{"compound": "gaseous InMe(Me-amd)⁻", "system": "singlet, anion of: (N,N'-dimethylacetamidinato)(methyl)indium", "method": "ωB97X-D3(BJ)", "zero-point energy [eV]": 4.445}
{"compound": "gaseous Ge(SiH3)2", "system": "name: bis(silyl)germanium", "method": "ωB97X-D3(BJ)", "zero-point energy [eV]": 1.348}
{"compound": "gaseous CoF(OH)⁺", "system": "quintet, cation of: fluoro(hydroxo)cobalt", "method": "ωB97X-D3(BJ)", "zero-point energy [eV]": 0.395, "lowest harmonic wavenumber [cm-1]": 76, "highest harmonic wavenumber [cm-1]": 3795}
{"compound": "gaseous Cu(hfac)(vtms)⁺", "system": "doublet, cation of: (hexafluoroacetylacetonato)(vinyltrimethylsilane)copper", "method": "ωB97X-D3(BJ)", "zero-point energy [eV]": 6.096}